Calculated properties

O$_4$RuW (#113) by DFT-r2SCAN => mass density 8.77 g cm⁻³, cohesive energy E$_c$ 6.03 eV per atom
In$_2$Sb$_4$SnZn (#121) by r2SCAN+rVV10 => mass density 5.69 g cm⁻³, E$_{hull}$ (compound itself excluded from the hull) 5 meV/atom, cohesive energy E$_c$ 2.84 eV per atom
Mn3Ge2Sb8 (R-3) by DFT-r2SCAN => mass density 6.30 g cm⁻³, E$_{hull}$ (compound itself excluded from the hull) 96 meV/atom, cohesive energy E$_c$ 2.92 eV per atom, D(E$_F$) 0.23 per eV per atom
Fe$_4$Sb$_4$Ti$_3$V (#121) by DFT-r2SCAN => mass density 7.08 g cm⁻³, E$_{hull}$ (compound itself excluded from the hull) 36 meV/atom, cohesive energy E$_c$ 4.27 eV per atom, D(E$_F$) 0.49 per eV per atom
Ba$_2$N$_5$PW (#2) by DFT-r2SCAN => mass density 5.52 g cm⁻³, E$_{hull}$ (compound itself excluded from the hull) -47 meV/atom, cohesive energy E$_c$ 5.43 eV per atom
MnP$_4$Si$_2$ (#8) by DFT-r2SCAN => mass density 3.53 g cm⁻³, E$_{hull}$ (compound itself excluded from the hull) 102 meV/atom, cohesive energy E$_c$ 3.93 eV per atom, D(E$_F$) 0.17 per eV per atom
B$_2$CoOs$_4$Sc$_2$W (#123) by DFT-r2SCAN => mass density 13.32 g cm⁻³, E$_{hull}$ (compound itself excluded from the hull) 374 meV/atom, cohesive energy E$_c$ 6.68 eV per atom, D(E$_F$) 0.84 per eV per atom
Cu$_2$P (#225) by r2SCAN+rVV10 => mass density 6.57 g cm⁻³, cohesive energy E$_c$ 4.05 eV per atom, D(E$_F$) 0.378 per eV per atom; vs expt.: Cu2P (phase not stated): density = 6.4 g/cm³